Simulation summary

Within r²SCAN + spin-orbit coupling + Boltzmann transport with a constant mean free path, LuPd2Si2 (space group I4/mmm) (r2SCAN structure) (remark: the same calculation in r2SCAN missed its lab check) is found to have an ordinary R_H at 295 K (H ∥ a, low-field limit, negative if electron-like) of 1.41 ×10⁻¹⁰ m³/C, a low-field ordinary Hall coeff. (295 K, B ∥ c, n-type negative) of -1.01 ×10⁻¹⁰ m³/C and an ordinary Hall effect (OHE) coefficient averaged over orientations at 295 K (weak field, negative for electrons) of 0.602 ×10⁻¹⁰ m³/C. rock-salt SSc (space group Fm-3m, #225) (r2SCAN-relaxed structure) was studied in PBEsol + Boltzmann transport with a constant mean free path (remark: the same calculation in r2SCAN missed its lab check), where its ordinary Hall effect (OHE) coefficient at 295 K (weak field, negative for electrons) equals -1.76 ×10⁻¹⁰ m³/C. Within PBEsol + Boltzmann transport with a constant mean free path, NaSnS2 (space group R-3m) (r2SCAN structure) (remark: the same calculation in r2SCAN missed its lab check; the lattice has imaginary phonons at 295 K in one or more functionals; a component's sign depends on the scattering that is assumed; so anisotropic that a polycrystal's value can lie far from the mean) is found to have an ordinary R_H at 295 K (H ∥ a, low-field limit, negative if electron-like) of 0.153 ×10⁻¹⁰ m³/C, a low-field ordinary Hall coeff. (295 K, B ∥ c, n-type negative) of -4.04 ×10⁻¹⁰ m³/C and an ordinary Hall effect (OHE) coefficient averaged over orientations at 295 K (weak field, negative for electrons) of -1.25 ×10⁻¹⁰ m³/C. BaRh2P2 (space group I4/mmm) (r2SCAN structure) was studied in r²SCAN + spin-orbit coupling + Boltzmann transport with a constant mean free path (remark: the same calculation in r2SCAN missed its lab check; a component's sign depends on the scattering that is assumed), where its ordinary R_H at 295 K (H ∥ a, low-field limit, negative if electron-like) equals -1.23 ×10⁻¹⁰ m³/C, its low-field ordinary Hall coeff. (295 K, B ∥ c, n-type negative) equals -0.867 ×10⁻¹⁰ m³/C and its ordinary Hall effect (OHE) coefficient averaged over orientations at 295 K (weak field, negative for electrons) equals -1.11 ×10⁻¹⁰ m³/C. Within LAK + Boltzmann transport with a constant mean free path, BIrLi (space group Fddd, #70) (r2SCAN-relaxed structure, a < b < c) (remark: the same calculation in r2SCAN missed its lab check) is found to have an ordinary R_H at 295 K (H ∥ a, low-field limit, negative if electron-like) of 18.2 ×10⁻¹⁰ m³/C, a 295 K ordinary Hall coeff. (low field, B along b, − for electrons, + for holes) of 15.5 ×10⁻¹⁰ m³/C, a low-field ordinary Hall coeff. (295 K, B ∥ c, n-type negative) of -23.0 ×10⁻¹⁰ m³/C and an ordinary Hall effect (OHE) coefficient averaged over orientations at 295 K (weak field, negative for electrons) of 3.58 ×10⁻¹⁰ m³/C. δ-Pd2Al3 (space group P-3m1) (r2SCAN structure) was studied in HSE06 + Boltzmann transport with a constant relaxation time (remark: the same calculation in r2SCAN missed its lab check on Hall coefficients for a constant mean free path), where its ordinary R_H at 295 K (H ∥ a, low-field limit, negative if electron-like) equals 2.65 ×10⁻¹⁰ m³/C, its low-field ordinary Hall coeff. (295 K, B ∥ c, n-type negative) equals 3.74 ×10⁻¹⁰ m³/C and its ordinary Hall effect (OHE) coefficient averaged over orientations at 295 K (weak field, negative for electrons) equals 3.02 ×10⁻¹⁰ m³/C. Within HSE06 + Boltzmann transport with a constant mean free path, LuAlB4 (space group Pbam) (r2SCAN structure, axes c < a < b) (remark: the same calculation in r2SCAN missed its lab check; the mean Hall coefficient's sign depends on the scattering that is assumed; so anisotropic that a polycrystal's value can lie far from the mean) is found to have an ordinary R_H at 295 K (H ∥ a, low-field limit, negative if electron-like) of 5.85 ×10⁻¹⁰ m³/C, a 295 K ordinary Hall coeff. (low field, B along b, − for electrons, + for holes) of -0.867 ×10⁻¹⁰ m³/C, a low-field ordinary Hall coeff. (295 K, B ∥ c, n-type negative) of -5.43 ×10⁻¹⁰ m³/C and an ordinary Hall effect (OHE) coefficient averaged over orientations at 295 K (weak field, negative for electrons) of -0.151 ×10⁻¹⁰ m³/C. Within PBEsol + Boltzmann transport with a constant mean free path, AsLaNiO (space group P4/nmm, #129) (r2SCAN-relaxed structure) (remark: the same calculation in r2SCAN missed its lab check; the mean Hall coefficient's sign depends on the scattering that is assumed; so anisotropic that a polycrystal's value can lie far from the mean; numerically unsure, as it hardly conducts in one direction) is found to have an ordinary R_H at 295 K (H ∥ a, low-field limit, negative if electron-like) of 0.664 ×10⁻¹⁰ m³/C, a low-field ordinary Hall coeff. (295 K, B ∥ c, n-type negative) of -0.929 ×10⁻¹⁰ m³/C and an ordinary Hall effect (OHE) coefficient averaged over orientations at 295 K (weak field, negative for electrons) of 0.133 ×10⁻¹⁰ m³/C. Within HSE06 + Boltzmann transport with a constant mean free path, Sn3Sr (space group R-3m, #166) (r2SCAN-relaxed structure) (remark: the same calculation in r2SCAN missed its lab check) is found to have an ordinary R_H at 295 K (H ∥ a, low-field limit, negative if electron-like) of 7.67 ×10⁻¹⁰ m³/C, a low-field ordinary Hall coeff. (295 K, B ∥ c, n-type negative) of 6.29 ×10⁻¹⁰ m³/C and an ordinary Hall effect (OHE) coefficient averaged over orientations at 295 K (weak field, negative for electrons) of 7.21 ×10⁻¹⁰ m³/C. Within PBEsol + Boltzmann transport with a constant mean free path, I3La3Ru (space group P21/m, #11) (r2SCAN-relaxed structure, b < a < c) (remark: the same calculation in r2SCAN missed its lab check; without dispersion, so weakly bound layers or chains may lie too far apart; its Fermi surface is small, so slight doping could change this greatly; it has a gap, or nearly one, in some functional, so may be no metal; so anisotropic that a polycrystal's value can lie far from the mean) is found to have an ordinary Hall effect (OHE) coefficient averaged over orientations at 295 K (weak field, negative for electrons) of 289 ×10⁻¹⁰ m³/C. Li4La3Ge4 (space group Immm) (r2SCAN structure, axes a < b < c) was studied in r²SCAN + spin-orbit coupling + Boltzmann transport with a constant relaxation time (remark: the same calculation in r2SCAN missed its lab check on Hall coefficients for a constant mean free path; so anisotropic that a polycrystal's value can lie far from the mean), where its ordinary R_H at 295 K (H ∥ a, low-field limit, negative if electron-like) equals -2.28 ×10⁻¹⁰ m³/C, its 295 K ordinary Hall coeff. (low field, B along b, − for electrons, + for holes) equals 8.09 ×10⁻¹⁰ m³/C, its low-field ordinary Hall coeff. (295 K, B ∥ c, n-type negative) equals 16.0 ×10⁻¹⁰ m³/C and its ordinary Hall effect (OHE) coefficient averaged over orientations at 295 K (weak field, negative for electrons) equals 7.26 ×10⁻¹⁰ m³/C. AuBi2La (space group P4/nmm, #129) (r2SCAN-relaxed structure) was studied in LAK + Boltzmann transport with a constant relaxation time (remark: the same calculation in r2SCAN missed its lab check on Hall coefficients for a constant mean free path; without dispersion, so weakly bound layers or chains may lie too far apart; may not be converged; so anisotropic that a polycrystal's value can lie far from the mean), where its ordinary R_H at 295 K (H ∥ a, low-field limit, negative if electron-like) equals -7.50 ×10⁻¹⁰ m³/C, its low-field ordinary Hall coeff. (295 K, B ∥ c, n-type negative) equals -1.53 ×10⁻¹⁰ m³/C and its ordinary Hall effect (OHE) coefficient averaged over orientations at 295 K (weak field, negative for electrons) equals -5.51 ×10⁻¹⁰ m³/C.